Calculated properties

According to r²SCAN+U+rVV10, Cu2Cr3F21 [P-1] has a shear modulus of 9 GPa and a Young's modulus of 23 GPa.

According to r²SCAN+U, Li2NiCoO4 [C2/c] has a bulk modulus of 155 GPa.

At the r2SCAN level, Zn2InRuO6 [R3] shows a bulk modulus of 190 GPa.

At the r2SCAN level, Ti5W3In2 [Pmmm] shows a volume of 17.1 Å³ per atom.